formula & system & theory & remark & result \\
\hline
MoCl$_{5}$ adsorbed on AlN(0001) with NH$_{2}$ on 3/4 of the top Al atoms and NH$_{3}$ on the remaining 1/4 & molecularly adsorbed at 1.00 per nm² & r²SCAN+rVV10 & the gap nearly closes, so it's sensitive to the cell and method; the slab has an unscreened polarization field; at best metastable, as a reacted form is lower in r2SCAN+rVV10 & minimum nonbonded Cl(ads)···H(surf) distance 2.61 Å; largest-magnitude change in Mo-Cl bond length on adsorption (signed) 0.066 Å \\
SiCl$_{4}$ on Ge(110) whose top Ge atoms each carry one H & molecularly adsorbed at 0.74 per nm² & r²SCAN+rVV10 & - & minimum nonbonded Cl(ads)···H(surf) distance 3.12 Å; largest-magnitude change in Si-Cl bond length on adsorption (signed) 0.002 Å \\
Cl$_{2}$ adsorbed on H-terminated Si(100)-(2×1) with one H per dimer atom & molecularly adsorbed at 0.85 per nm² & r²SCAN+rVV10 & at best metastable, as a reacted form is lower in r2SCAN+rVV10 & minimum nonbonded Cl(ads)···H(surf) distance 2.16 Å; maximum change in Cl–Cl bond length upon adsorption 0.043 Å \\
SiHCl$_{3}$ adsorbed on OH-terminated 4H-SiC(0001), with one OH on each top Si atom & molecularly adsorbed at 1.02 per nm² & r²SCAN+rVV10 & an idealized termination & minimum nonbonded Cl(ads)···H(surf) distance 2.70 Å; largest-magnitude change in Si-Cl bond length on adsorption (signed) 0.002 Å; largest-magnitude change in Si-H bond length on adsorption (signed) 0.000 Å \\